## CaLaPTe (space group R3m)
HSE12 results
theoretical smallest direct gap: 2.317 eV
hole mass (harmonic mean over directions): 0.354 m_e

## InGa2Se3 (space group C2/m)
PET-OMAD-S+D3(BJ) (machine-learned potential) results
shear modulus (Hill average): 20.22 GPa
Young's modulus (Hill average): 50.72 GPa
Poisson's ratio (Hill average): 0.254

## ordered Sn0.5Ge0.5Se (space group R-3m)
mBEEF results
volume: 25 Å³/atom

## Hf2InN (space group R-3m), +2% uniaxial strain along [11-20], other dimensions held
GGA-PBEsol results
remark: doubtful
mean Fermi velocity: 4.327 10⁵ m/s

## CdSeO4 (space group Cmcm)
evGW@r²SCAN results
theoretical band gap: 5.3 eV

## TiWAl10 (space group P312), +1.5% biaxial strain in the (0001) plane, other dimensions held
HSE06 results
remark: doubtful
largest spin moment on one atom: 0.888 μB

## ordered AgSn0.5Ge0.5Te2 (space group Fmm2)
GGA-PBEsol results
volume: 31 Å³/atom

## CClN (space group I4mm), at 1.5 GPa
rVV10 results
hole mass (harmonic mean over directions): 1.323 m_e
elastic constant C11: 15.80 GPa
elastic constant C12: 21.11 GPa
elastic constant C13: 5.61 GPa
elastic constant C33: 96.05 GPa

## WReS2Te2 (space group Cm)
r²SCAN+D3(BJ) results
shortest distance from Te to its first shell of neighbours: 2.643 Å
longest distance from Te to its first shell of neighbours: 2.775 Å

## ordered InP0.875As0.125 (space group Fmm2)
GGA-PBEsol results
hole mass (harmonic mean over directions): 0.091 m_e

## ordered Sn0.25Si0.75 (space group P-4m2)
GW (G0W0@PBE) results
theoretical smallest direct gap: 0.913 eV

## CBrAs (space group R3m), -1.5% biaxial strain in the (0001) plane
LDA results
volume: 24 Å³/atom